Computed values

## reaction Al(CH3)I* → Al(CH3)* + I* on η2-CuAl(001)
non-spin-polarized r2SCAN+rVV10//rev-vdW-DF2 in VASP results
remark: the same calculation in rev-vdW-DF2 missed its lab check; these minima needn't be the lowest
forward barrier height from the neighboring reactant-side minimum to the saddle point: 0.263 eV
reverse Ea from the product-side minimum next to the TS: -0.018 eV